Computed values

[r²SCAN] amorphous mixed oxide of indium, gallium and zinc in the atomic proportions 4:2:3, O atom (bonded to 1 In, 1 Ga and 2 Zn; 3.21 Å from the defect) at an O vacancy with one H 2.2 Å away (charge -1; as H on metal; the missing O was bonded to 2 In and 2 Ga; the metals nearest to the vacant site are In at 1.5 Å, Zn at 1.7 Å, In at 2.3 Å, Ga at 2.8 Å and Ga at 3.7 Å) (remark: such values missed their lab check; a learned potential made the glass; metals trap two of the electrons, and in HSE06 such forms are almost never as stable as charge +1): quadrupole coupling C_Q of ¹⁷O = 3.44 MHz, field-gradient asymmetry η = 0.46
[HSE06 on r²SCAN geometries] amorphous In-Ga oxide (In:Ga = 1:5), O atom (bonded to 1 In and 2 Ga at 1.85 to 2.04 Å), defect-free, quenched sample 5 (remark: such values missed their lab check; a learned potential made the glass): quadrupole coupling C_Q of ¹⁷O = 6.12 MHz
[r²SCAN] amorphous In-Zn oxide (In:Zn = 2:1), O atom (neighbours Zn at 1.83 Å (which has 3 O), Zn at 1.97 Å (5 O), In at 2.04 Å (4 O); 2.59 Å from the defect) at an O vacancy (charge +2; the missing O was bonded to 1 In and 3 Zn; nearest metals Zn at 1.9 Å, Zn at 2.3 Å, Zn at 2.4 Å, In at 2.5 Å and In at 3.3 Å) (remark: such values missed their lab check; a learned potential made the glass): quadrupole coupling C_Q of ¹⁷O = 5.53 MHz, field-gradient asymmetry η = 0.53
[HSE06 on r²SCAN geometries] amorphous mixed oxide of indium, gallium and zinc in the atomic proportions 4:1:1, O atom (bonded to 2 In and 2 Zn; 3.33 Å from the defect) at an O vacancy holding two H (charge +2; as one H on metal and a hydroxyl; the missing O was bonded to 4 In; nearest metals In at 2.1 Å, In at 2.3 Å, In at 2.5 Å, In at 2.6 Å and Ga at 3.3 Å) (remark: such values missed their lab check; a learned potential made the glass): quadrupole coupling C_Q of ¹⁷O = -1.81 MHz
[LAK on r²SCAN geometries] amorphous mixed oxide of indium, gallium and zinc in the atomic proportions 1:2:1, O atom (bonded to 2 In and 1 Ga; 3.52 Å from the defect) at interstitial H (charge -1; as H on metal; nearest metals Ga at 1.6 Å, Zn at 2.6 Å, Ga at 2.8 Å, Zn at 2.9 Å and In at 3.0 Å) (remark: such values missed their lab check; a learned potential made the glass; usually not the lowest form at this charge; includes a lasting rearrangement of the glass): quadrupole coupling C_Q of ¹⁷O = 4.55 MHz
[LAK on r²SCAN geometries] amorphous InGaZnO4 of low density (4.75 g/cm³), O atom (bonded to 2 In and 1 Ga; to 2 In, 1 Ga and 1 Zn without the defect; 3.18 Å from the defect) at an O vacancy holding two H (charge 0; as two H on metals; the missing O was bonded to 1 In and 3 Zn; nearest metals Zn at 1.8 Å, In at 1.9 Å, Zn at 2.0 Å, Zn at 3.2 Å and Zn at 3.2 Å) (remark: such values missed their lab check; a learned potential made the glass; includes a lasting rearrangement of the glass): quadrupole coupling C_Q of ¹⁷O = 4.56 MHz
[r²SCAN] amorphous Ga-Zn oxide (Ga:Zn = 5:1), O atom (bonded to 2 Ga and 1 Zn at 1.78 to 2.11 Å), defect-free, quenched sample 4 (remark: such values missed their lab check; a learned potential made the glass): quadrupole coupling C_Q of ¹⁷O = -4.73 MHz, field-gradient asymmetry η = 0.69
[HSE06 on r²SCAN geometries] amorphous ternary oxide containing indium and gallium in a mole ratio of 1 to 1, O atom (bonded to 1 In and 1 Ga; to 1 In and 2 Ga without the defect; 2.92 Å from the defect) at an O vacancy holding two H (charge +2; as one H on metal and a hydroxyl; the missing O was bonded to 2 In and 1 Ga; nearest metals Ga at 1.8 Å, In at 2.3 Å, In at 2.9 Å, In at 3.7 Å and Ga at 3.7 Å) (remark: such values missed their lab check; a learned potential made the glass): quadrupole coupling C_Q of ¹⁷O = -5.66 MHz
[HSE06 on r²SCAN geometries] amorphous ternary oxide containing indium and zinc in a mole ratio of 1 to 5, O atom (bonded to 1 In and 2 Zn; 3.75 Å from the defect) at an O vacancy (charge 0; the missing O was bonded to 4 Zn; nearest metals Zn at 1.7 Å, Zn at 1.7 Å, Zn at 1.8 Å, Zn at 2.4 Å and Zn at 3.2 Å) (remark: such values missed their lab check; a learned potential made the glass): quadrupole coupling C_Q of ¹⁷O = -4.19 MHz
[HSE06 on r²SCAN geometries] amorphous In-Ga-Zn oxide (In:Ga:Zn = 1:3:2), O atom (bonded to 2 Ga and 1 Zn at 1.83 to 1.93 Å), defect-free, quenched sample 8 (remark: such values missed their lab check; a learned potential made the glass; the sign means little, as η is near 1): quadrupole coupling C_Q of ¹⁷O = 4.98 MHz
[r²SCAN] amorphous mixed oxide of indium, gallium and zinc in the atomic proportions 1:4:1, O atom (bonded to 1 In, 1 Ga and 1 Zn at 1.91 to 2.10 Å), undefected host, quenched structure no. 4 (remark: such values missed their lab check; a learned potential made the glass): quadrupole coupling C_Q of ¹⁷O = 5.04 MHz, field-gradient asymmetry η = 0.84
[HSE06 on r²SCAN geometries] amorphous In-Ga-Zn oxide (In:Ga:Zn = 5:1:6), O atom (neighbours Zn at 1.91 Å (which has 5 O), Zn at 1.93 Å (5 O), Zn at 1.95 Å (5 O), Ga at 2.08 Å (5 O); 3.65 Å from the defect) at an O vacancy holding one H (charge +1; as H on metal; the missing O was bonded to 2 In and 2 Zn; nearest metals Zn at 2.0 Å, In at 2.1 Å, In at 2.1 Å, Ga at 3.7 Å and Ga at 3.7 Å) (remark: such values missed their lab check; a learned potential made the glass; includes a lasting rearrangement of the glass): quadrupole coupling C_Q of ¹⁷O = -2.57 MHz, field-gradient asymmetry η = 0.47
[r²SCAN] amorphous ternary oxide containing gallium and zinc in a mole ratio of 1 to 5, O atom (of a hydroxyl; neighbours Ga at 1.89 Å (which has 4 O), Zn at 2.10 Å (3 O), Zn at 2.44 Å (5 O); H at 0.995 Å; 1.0 Å from the defect) at an O vacancy holding two H (charge +2; as one H on metal and a hydroxyl; the missing O was bonded to 4 Zn; nearest metals Zn at 1.9 Å, Zn at 2.0 Å, Zn at 2.4 Å, Zn at 2.7 Å and Zn at 3.5 Å) (remark: such values missed their lab check; a learned potential made the glass): quadrupole coupling C_Q of ¹⁷O = -5.01 MHz, field-gradient asymmetry η = 0.67
[r²SCAN] In₂O₃ in the amorphous state, O atom (neighbours In at 2.12 Å (which has 5 O), In at 2.13 Å (5 O), In at 2.16 Å (4 O); 2.64 Å from the defect) at interstitial H (charge -1; as H on metal; nearest metals In at 1.9 Å, In at 2.0 Å, In at 2.8 Å, In at 3.0 Å and In at 3.3 Å) (remark: such values missed their lab check; a learned potential made the glass; usually not the lowest form at this charge): quadrupole coupling C_Q of ¹⁷O = 4.39 MHz, field-gradient asymmetry η = 0.79
[LAK on r²SCAN geometries] amorphous In-Ga-Zn oxide (In:Ga:Zn = 2:1:3), O atom (bonded to 4 Zn; 3.25 Å from the defect) at an O vacancy (charge 0; the missing O was bonded to 1 Ga and 3 Zn; nearest metals Ga at 1.6 Å, Zn at 1.7 Å, Zn at 1.9 Å, Zn at 2.4 Å and Zn at 3.4 Å) (remark: such values missed their lab check; a learned potential made the glass): quadrupole coupling C_Q of ¹⁷O = 3.48 MHz
[HSE06 on r²SCAN geometries] amorphous ternary oxide containing indium and gallium in a mole ratio of 2 to 1, O atom (of a hydroxyl; neighbours In at 2.15 Å (which has 5 O), In at 2.18 Å (7 O), In at 2.32 Å (5 O); H at 1.006 Å; 1.01 Å from the defect) at interstitial H (charge -1; as a hydroxyl; nearest metals Ga at 2.4 Å, In at 2.5 Å, In at 2.7 Å, In at 2.7 Å and In at 2.8 Å) (remark: such values missed their lab check; a learned potential made the glass; metals trap two of the electrons, and in HSE06 such forms are almost never as stable as charge +1): quadrupole coupling C_Q of ¹⁷O = -3.41 MHz, field-gradient asymmetry η = 0.75
[LAK on r²SCAN geometries] amorphous In-Ga-Zn oxide (In:Ga:Zn = 3:2:1), O atom (of a hydroxyl; neighbours Ga at 1.98 Å (which has 4 O), In at 2.17 Å (6 O); H at 0.978 Å; 0.98 Å from the defect) at interstitial H (charge -1; as a hydroxyl; nearest metals Ga at 2.4 Å, In at 2.5 Å, In at 2.8 Å, In at 3.0 Å and In at 3.6 Å) (remark: such values missed their lab check; a learned potential made the glass; it may ionize in a larger cell; metals trap two of the electrons, and in HSE06 such forms are almost never as stable as charge +1; the sign means little, as η is near 1): quadrupole coupling C_Q of ¹⁷O = 6.00 MHz, field-gradient asymmetry η = 0.98
[LAK on r²SCAN geometries] amorphous mixed oxide of indium, gallium and zinc in the atomic proportions 10:1:1, O atom (bonded to 3 In; 2.68 Å from the defect) at an O vacancy holding one H (charge -1; as H on metal; the missing O was bonded to 3 In and 1 Zn; nearest metals In at 2.1 Å, In at 2.1 Å, Zn at 2.2 Å, In at 2.6 Å and Zn at 3.7 Å) (remark: such values missed their lab check; a learned potential made the glass; it may ionize in a larger cell; metals trap two of the electrons, and in HSE06 such forms are almost never as stable as charge +1): quadrupole coupling C_Q of ¹⁷O = 5.27 MHz
[HSE06 on r²SCAN geometries] amorphous ternary oxide containing gallium and zinc in a mole ratio of 1 to 1, O atom (bonded to 2 Ga and 1 Zn; 3.84 Å from the defect) at an O vacancy holding one H (charge +1; as H on metal; the missing O was bonded to 1 Ga and 3 Zn; nearest metals Zn at 2.0 Å, Zn at 2.0 Å, Ga at 2.1 Å, Zn at 2.1 Å and Ga at 3.2 Å) (remark: such values missed their lab check; a learned potential made the glass): quadrupole coupling C_Q of ¹⁷O = 5.02 MHz
[HSE06 on r²SCAN geometries] amorphous mixed oxide of indium, gallium and zinc in the atomic proportions 3:1:2, O atom (bonded to 1 In, 1 Ga and 2 Zn; 3.43 Å from the defect) at an O vacancy holding one H (charge +1; as H on metal; the missing O was bonded to 3 In and 1 Ga; nearest metals Ga at 1.9 Å, In at 2.2 Å, In at 2.3 Å, In at 2.7 Å and Zn at 3.0 Å) (remark: such values missed their lab check; a learned potential made the glass): quadrupole coupling C_Q of ¹⁷O = -2.56 MHz
[r²SCAN] amorphous In-Ga-Zn oxide (In:Ga:Zn = 3:1:1), O atom (bonded to 4 In; 3.52 Å from the defect) at interstitial H (charge -1; as a hydroxyl; nearest metals Ga at 2.6 Å, Ga at 2.7 Å, In at 2.7 Å, In at 2.8 Å and In at 3.2 Å) (remark: such values missed their lab check; a learned potential made the glass; metals trap two of the electrons, and in HSE06 such forms are almost never as stable as charge +1): quadrupole coupling C_Q of ¹⁷O = 2.61 MHz, field-gradient asymmetry η = 0.83
[r²SCAN] amorphous mixed oxide of indium, gallium and zinc in the atomic proportions 2:1:2, O atom (bonded to 1 In, 1 Ga and 2 Zn; 3.22 Å from the defect) at interstitial H (charge +1; as a hydroxyl; nearest metals Zn at 2.4 Å, Zn at 2.5 Å, Zn at 2.5 Å, In at 2.6 Å and In at 3.0 Å) (remark: such values missed their lab check; a learned potential made the glass; includes a lasting rearrangement of the glass): quadrupole coupling C_Q of ¹⁷O = 1.78 MHz, field-gradient asymmetry η = 0.58
[HSE06 on r²SCAN geometries] amorphous In-Zn oxide (In:Zn = 5:1), O atom (of a hydroxyl; neighbours Zn at 2.09 Å (which has 4 O), In at 2.19 Å (5 O), In at 2.28 Å (5 O); H at 1.016 Å; 1.02 Å from the defect) at interstitial H (charge -1; as a hydroxyl; nearest metals Zn at 2.5 Å, In at 2.7 Å, In at 2.9 Å, In at 2.9 Å and In at 3.1 Å) (remark: such values missed their lab check; a learned potential made the glass; it may ionize in a larger cell; metals trap two of the electrons, and in HSE06 such forms are almost never as stable as charge +1; includes a lasting rearrangement of the glass): quadrupole coupling C_Q of ¹⁷O = -4.07 MHz, field-gradient asymmetry η = 0.37
[LAK on r²SCAN geometries] amorphous mixed oxide of indium, gallium and zinc in the atomic proportions 2:3:1, O atom (bonded to 3 Ga; 2.81 Å from the defect) at an O vacancy holding one H (charge +1; as H on metal; the missing O was bonded to 2 In and 2 Ga; nearest metals Ga at 1.9 Å, Ga at 2.2 Å, In at 2.4 Å, In at 2.4 Å and Zn at 3.5 Å) (remark: such values missed their lab check; a learned potential made the glass; the sign means little, as η is near 1): quadrupole coupling C_Q of ¹⁷O = 4.30 MHz
[LAK on r²SCAN geometries] amorphous mixed oxide of indium, gallium and zinc in the atomic proportions 1:1:2, O atom (bonded to 1 In, 1 Ga and 1 Zn; 3.35 Å from the defect) at an O vacancy with one H 2.1 Å away (charge -1; as H on metal; the missing O was bonded to 1 Ga and 3 Zn; the metals nearest to the vacant site are Ga at 1.5 Å, Zn at 1.7 Å, Zn at 1.8 Å, Zn at 2.0 Å and Zn at 3.3 Å) (remark: such values missed their lab check; a learned potential made the glass; it may ionize in a larger cell; metals trap two of the electrons, and in HSE06 such forms are almost never as stable as charge +1): quadrupole coupling C_Q of ¹⁷O = 5.18 MHz
[r²SCAN] amorphous In-Ga oxide (In:Ga = 1:2), O atom (bonded to 3 Ga; 3.68 Å from the defect) at an O vacancy (charge +2; the missing O was bonded to 3 Ga; nearest metals Ga at 1.9 Å, Ga at 2.2 Å, Ga at 2.6 Å, In at 2.8 Å and Ga at 3.1 Å) (remark: such values missed their lab check; a learned potential made the glass; includes a lasting rearrangement of the glass): quadrupole coupling C_Q of ¹⁷O = 3.90 MHz, field-gradient asymmetry η = 0.75
[HSE06 on r²SCAN geometries] Ga₂O₃ in the amorphous state, O atom (of a hydroxyl; neighbours Ga at 1.87 Å (which has 4 O), Ga at 1.96 Å (5 O); H at 0.986 Å; 0.99 Å from the defect) at interstitial H (charge -1; as a hydroxyl; nearest metals Ga at 2.5 Å, Ga at 2.5 Å, Ga at 2.7 Å, Ga at 2.9 Å and Ga at 3.1 Å) (remark: such values missed their lab check; a learned potential made the glass; metals trap two of the electrons): quadrupole coupling C_Q of ¹⁷O = 8.07 MHz, field-gradient asymmetry η = 0.40
[r²SCAN] amorphous ternary oxide containing gallium and zinc in a mole ratio of 2 to 1, O atom (bonded to 2 Ga and 1 Zn at 1.85 to 2.00 Å), undefected host, quenched structure no. 3 (remark: such values missed their lab check; a learned potential made the glass): quadrupole coupling C_Q of ¹⁷O = 5.23 MHz, field-gradient asymmetry η = 0.68
[r²SCAN] amorphous ternary oxide containing indium and gallium in a mole ratio of 3 to 1, O atom (bonded to 1 In and 2 Ga; 2.90 Å from the defect) at an O vacancy holding one H (charge +1; as H on metal; the missing O was bonded to 2 In and 2 Ga; nearest metals Ga at 1.9 Å, In at 2.3 Å, Ga at 2.4 Å, In at 2.5 Å and Ga at 3.4 Å) (remark: such values missed their lab check; a learned potential made the glass; the structure isn't a minimum in HSE06; includes a lasting rearrangement of the glass): quadrupole coupling C_Q of ¹⁷O = 3.72 MHz, field-gradient asymmetry η = 0.25